Simulation summary

We ran r2SCAN ΔSCF on r2SCAN+rVV10 geometries on a Cl atom (in Cl2Ta; bonded to Ta; accepting an H bond from O) of the adsorbed product of the step O-H* + (O)2TaCl3* → (O)3TaCl2* + HCl (earlier: TaCl5 binds at O-H and loses Cl as HCl, then the grafted group loses Cl as HCl to another O-H) on am-SiO2 with a surface OH concentration of 4.1 per nm² (adsorbed at a surface density of 0.69 × 10¹⁴ per cm²) (remark: not checked against measurements; one small patch, and a learned potential made the glass; the surface is metastable, as it has a lower form; the product may have lower forms) and found that its Cl 2p3/2 XPS chemical shift from gas-phase TaCl5 (reference averaged over its chemically distinct Cl atoms bonded to Ta) is -1.01 eV, its initial-state part of the Cl 2p3/2 shift (relative to Cl bonded to Ta in gaseous TaCl5, the mean over its unlike such atoms) is -0.61 eV and its final-state (screening) part of the Cl 2p3/2 shift (relative to Cl bonded to Ta in gaseous TaCl5, the mean over its unlike such atoms) is -0.40 eV.